At the DFT (r2SCAN) level, Cr2MgPd8 (C2/m) shows a volume of 14.9 Å^3/atom.
At the DFT (r2SCAN) level, InMn2Pd4Sb (R-3m) shows a volume of 16.4 Å^3/atom.
According to DFT (r2SCAN), GaGeMg2Sr (I4mm) has a ħω_p of 4.17 eV, an rms Fermi velocity ⟨v_F²⟩^(1/2) of 7.86 ×10⁵ m/s, a ρλ of 23.2 ×10⁻¹⁶ Ω m², a smallest intraband plasma frequency of 3.03 eV, a maximum plasma frequency of 4.63 eV and a ρ × λ (best axis) of 19.1 ×10⁻¹⁶ Ω m².
According to r2SCAN+rVV10 shifted to the HSE06 gap, Cs2EuBr2Cl2 (I4/mmm) has a direct optical absorption onset E_onset at 1 μm⁻¹ of 3.04 eV, a computed optical absorption onset relative to Eg of 0.03 eV, a direct optical absorption onset E_onset at 10 μm⁻¹ of 3.79 eV, a direct-transition absorption coefficient α(589 nm) of 0.00 per μm and an ideal solar conversion efficiency of a 0.5 micron thick PV cell without phonon-assisted absorption of 3.8 %.
According to r2SCAN+rVV10, Er(IO3)3·2H2O (P-1) has an elastic constant C44 of 26.3 GPa, an elastic constant C55 of 18.3 GPa, an elastic constant C66 of 23.3 GPa, an elastic constant C14 of 3.1 GPa, an elastic constant C15 of -3.6 GPa and an elastic constant C16 of -5.6 GPa.
At the r2SCAN+U level, Pb2CrF7 (P21/c) shows an elastic constant C11 of 76.2 GPa, an elastic constant C12 of 36.5 GPa, an elastic constant C13 of 34.1 GPa, an elastic constant C22 of 77.0 GPa, an elastic constant C23 of 54.2 GPa and an elastic constant C33 of 43.2 GPa.
At the DFT (r2SCAN) level, HPRaZn (P3m1) shows a distance to the convex hull of 0.0 meV/atom, an atomisation energy per atom of 2.90 eV atom⁻¹, a crystallographic density Dx of 6.45 g cm⁻³ and a heat of formation with spin-orbit effects included of -0.734 eV atom⁻¹.
According to DFT (r2SCAN), Ir2MnZn (Fm-3m) has a relative change in magnetic moment per unit volumetric strain, (dM/M)/(dV/V) of 0.77 and a bulk modulus of elasticity of 231 GPa.
According to DFT (r2SCAN), TaV2W2 (R-3m) has an electronic DOS at the Fermi energy of 1.05 per eV per atom.
At the DFT (r2SCAN) level, NpOS (P4/nmm) shows a μ_Np of 2.70 μB, a μ_O of -0.04 μB and a μ_S of -0.09 μB.
At the DFT (r2SCAN) level, La6Pd5Pt (Immm) shows an ε″ (interband, 0.5 eV) of 19, an ε″ (interband, 0.75 eV) of 6.5, an ε″ (interband, 1 eV) of 4.7, an ε″ (interband, 1.25 eV) of 4.4, an ε″ (interband, 1.5 eV) of 9.0 and an ε″ (interband, 2 eV) of 18.
According to r2SCAN+rVV10, Y4SbTe3 (Pm-3m) has a ħω_p of 4.98 eV, an rms Fermi velocity ⟨v_F²⟩^(1/2) of 7.60 ×10⁵ m/s and a ρλ of 15.6 ×10⁻¹⁶ Ω m².
According to r2SCAN+rVV10, At3CsMg (P63/mmc) has a Bader volume averaged over Cs sites of 42.5 Å3, a Bader volume averaged over Mg sites of 6.8 Å3 and a Bader volume averaged over At sites of 55.9 Å3.
According to DFT (r2SCAN), AgS5Y6 (C2/m) has a ħω_p of 2.67 eV, an rms Fermi velocity ⟨v_F²⟩^(1/2) of 3.93 ×10⁵ m/s, a ρλ of 29.1 ×10⁻¹⁶ Ω m², a smallest intraband plasma frequency of 2.35 eV, a maximum plasma frequency of 2.90 eV and a ρ × λ (best axis) of 25.2 ×10⁻¹⁶ Ω m².
According to r2SCAN+rVV10, InPo2Y (R-3m) has an ε″ (interband, 0.5 eV) of 0.01, an ε″ (interband, 0.75 eV) of 0.01, an ε″ (interband, 1 eV) of 0.08, an ε″ (interband, 1.25 eV) of 0.15, an ε″ (interband, 1.5 eV) of 0.58 and an ε″ (interband, 2 eV) of 4.3.
At the DFT (r2SCAN) level, Cr4Mo3V (Pmmm) shows an ε″ (interband, 3 eV) of 30 and an ε″ (interband, 5 eV) of 14.